low-cristobalite SiO<sub>2</sub>(101) (single-silanol coverage: 4.9 nm⁻²), band of the C-C stretch of CH2 bonded to C and Si (mixed with the C-C stretch of CH3 bonded to C; skeletal bend at Si bonded to C and three O; the higher in wavenumber of 2 such; one mode per cell) at the reacting site after the step O-H* + Si(nPr)(OMe)3 → O-Si(nPr)(OMe)2* + MeOH, 1.6 nm² surface cell; DFT (PBEsol) (remark: not checked against measurements; the product may have lower forms); infrared intensity (per cell, field normal to the surface): 5.1 km/mol
chlorine-terminated Si(001) 2×1 surface, band of the antisymmetric Si-Cl stretch of Cl bonded to Si (2 modes per cell) at the reacting site after the step SiCl2(g) + Cl* → SiCl3* (at a surface Ge atom next to Ge), 2.4 nm² surface cell; DFT (PBEsol) (remark: not checked against measurements; the product may have lower forms); infrared intensity (per cell, field normal to the surface): 22 km/mol